{"compound": "ZrIrPtCu", "space_group": "Pmmm", "method": "r2SCAN meta-GGA", "plasma energy [eV]": 3.27, "rms Fermi velocity ⟨v_F²⟩^(1/2) [×10⁵ m/s]": 5.34, "ρ·λ [×10⁻¹⁶ Ω m²]": 28.8, "minimum unscreened plasma frequency [eV]": 3.15, "Drude plasma energy (maximum over directions) [eV]": 3.35, "ρλ along the most favorable axis [×10⁻¹⁶ Ω m²]": 26.1}
{"compound": "FeAl3", "space_group": "P4_2/mnm", "method": "r2SCAN meta-GGA", "∂Eg/∂p [meV/GPa]": -20.6, "computed volumetric deformation potential of the energy gap [eV]": 2.44, "computed hydrostatic deformation potential of the lowest direct gap (dE/d ln V) [eV]": 0.75, "modulus of hydrostatic compression [GPa]": 119}
{"compound": "NiZrF6", "space_group": "R-3", "method": "r2SCAN+U", "electron density-of-states effective mass [m_e]": 30, "effective density of states for electrons at T = 300 K [cm⁻³]": 4.2e+21, "energy separation to the next conduction band of the same spin [eV]": 0.00, "valence-band hole effective mass [m_e]": 18, "DOS effective mass m*_DOS (holes) [m_e]": 24, "effective valence band density of states (300 K) [cm⁻³]": 3e+21}
{"compound": "Li2CrTiO4", "space_group": "Pnma", "method": "r2SCAN+U", "Cr-site Vzz [×10²¹ V/m²]": -0.82, "asymmetry parameter of the electric field gradient at Cr": 0.15, "Cr quadrupolar coupling constant CQ (absolute value) [MHz]": 2.97, "highest NQR transition frequency for Cr [MHz]": 1.49, "Ti-site Vzz [×10²¹ V/m²]": 5.80, "asymmetry parameter of the electric field gradient at Ti": 0.23}
{"compound": "La2Pt3In4", "space_group": "Pnma", "method": "r2SCAN meta-GGA", "mean net atomic charge of La from Bader analysis [e]": 1.61, "mean net atomic charge of Pt from Bader analysis [e]": -1.51, "mean net atomic charge of In from Bader analysis [e]": 0.32}
{"compound": "Mg3Ti3In2", "space_group": "Pm", "method": "r2SCAN meta-GGA", "maximum ρλ over the transport axes [×10⁻¹⁶ Ω m²]": 64.9}
{"compound": "Ba4CrNb3O12", "space_group": "Im-3m", "method": "HSE06 hybrid DFT", "maximum absolute local magnetic moment on Cr (atomic-sphere integration) [μ_B]": 2.42, "maximum absolute local magnetic moment on Nb (atomic-sphere integration) [μ_B]": 0.30}
{"compound": "HfNiRuZn", "space_group": "Pmmm", "method": "r2SCAN meta-GGA", "Re εr at 633 nm wavelength": 4.5, "imaginary part of the dielectric function at 633 nm": 31}
{"compound": "LaNiPdAs2", "space_group": "P4/nmm", "method": "r2SCAN meta-GGA", "unscreened free-carrier plasma energy ħω_p [eV]": 3.68, "minimum unscreened plasma energy over polarizations [eV]": 2.87, "first (lowest) plasmon energy [eV]": 15.57, "opaque-surface solar absorptance α_sol [%]": 47, "T_lum (film thickness 10 nm) [%]": 33, "width of the hyperbolic region [eV]": 0.00}
{"compound": "TlF", "space_group": "Pbcm", "method": "r2SCAN+rVV10 shifted to the HSE06 gap", "long-wavelength refractive index": 2.13, "high-frequency dielectric constant": 4.55, "n at 589 nm": 2.23, "birefringence Δn at long wavelengths": 0.050, "Δn(589 nm)": 0.072, "Abbe number (νd)": 15, "experiment": "refractive index 2.055 (at 589 nm)"}
{"compound": "K2NaCeF8", "space_group": "I-4m2", "method": "HSE06 hybrid DFT", "maximum absolute local magnetic moment on F (atomic-sphere integration) [μ_B]": 0.14}
{"compound": "Na2CuZnF6", "space_group": "P2_1/c", "method": "r2SCAN meta-GGA", "effective mass of electrons at an angle of 3° to the crystallographic c axis [m_e]": 7.6, "electron effective mass along the b axis [m_e]": 8.5, "mn* at 3° to the bc-plane normal [m_e]": 13}
{"compound": "YCuSnS3", "space_group": "P2_1/m", "method": "r2SCAN meta-GGA", "elastic tensor component C46 [GPa]": 3.8}
{"compound": "Y3Al", "space_group": "Immm", "method": "r2SCAN meta-GGA", "Y 4d partial density of states at the Fermi level per eV per Y atom": 0.89, "Al 3p partial density of states at the Fermi level per eV per Al atom": 0.37}
{"compound": "Ra2LaWO6", "space_group": "R-3m", "method": "r2SCAN+U", "convex hull distance ΔE_hull [meV/atom]": 8, "density ρ [g/cm3]": 8.71}
{"compound": "GdO2", "space_group": "C2/m", "method": "r2SCAN meta-GGA", "electron effective mass m* [m_e]": 1.70}
{"compound": "Rb2CoBr4", "space_group": "Pnma", "method": "r2SCAN+U+rVV10", "Co–Br nearest-neighbor distance [Å]": 2.39, "Rb–Br nearest-neighbor distance [Å]": 3.40}
{"compound": "C10H8I2N2Zn", "space_group": "C2/c", "method": "r2SCAN+rVV10", "electron effective mass at 7° from the a axis [m_e]": 2.0, "electron effective mass along the b axis [m_e]": 6.8, "me* at 7° from the ab-plane normal [m_e]": 25}
{"compound": "CsAg2CeCl6", "space_group": "R-3", "method": "HSE06 hybrid DFT", "maximum absolute local magnetic moment on Ce (atomic-sphere integration) [μ_B]": 0.98}
{"compound": "Sb2(HPO3)3", "space_group": "P-1", "method": "r2SCAN shifted to the HSE06 gap", "refractive index for 589 nm light polarised at an angle of 30° to the a-axis": 1.72, "n(589 nm) at 46° from c": 1.78, "principal refractive index at 589 nm (40° from b)": 1.80}
{"compound": "C12H6O4·2H2O", "space_group": "P-1", "method": "r2SCAN+rVV10 shifted to the HSE06 gap", "computed absorption edge offset above Eg [eV]": 0.20, "E_onset (direct absorption, α = 10/μm) [eV]": 3.66, "coefficient of direct absorption for 589 nm light [per μm]": 0.00, "maximum theoretical PV efficiency for a 0.5-micrometer-thick absorber (direct absorption only) [%]": 0.6}
{"compound": "Sr2Au4Ge3Bi", "space_group": "P-4m2", "method": "r2SCAN meta-GGA", "mean Bader basin volume V_Bader of Sr [Å³]": 19.4, "mean Bader basin volume V_Bader of Au [Å³]": 26.3, "mean Bader basin volume V_Bader of Ge [Å³]": 20.0, "mean Bader basin volume V_Bader of Bi [Å³]": 27.3}
{"compound": "Rb2InRhO4", "space_group": "P-3m1", "method": "r2SCAN+SOC", "hole-band spin splitting [meV]": 0.00, "spin-splitting coefficient αVB [eV Å]": 0.00, "conduction-electron spin splitting [meV]": 0.00, "coefficient α of the linear-in-k spin splitting in the conduction band [eV Å]": 0.00}
{"compound": "Cs2Ag2PaSe4", "space_group": "C2/m", "method": "r2SCAN+rVV10 shifted to the HSE06 gap", "long-wavelength refractive index": 2.31, "high-frequency dielectric constant": 5.35, "n at 589 nm": 2.43, "birefringence Δn at long wavelengths": 0.145, "Δn(589 nm)": 0.173, "E_onset (direct absorption, α = 1/μm) [eV]": 2.40}